Calculated properties

crystal, symmetry, case, method, spin population summed over all Ge atoms [electrons], spin population summed over all W atoms [electrons]
diamond-cubic Ge, No. 227, "substitutional W impurity, at the measured lattice, charge -1, spin 1/2, about D2d symmetry", r²SCAN on HSE06 geometries, 0.15, 0.85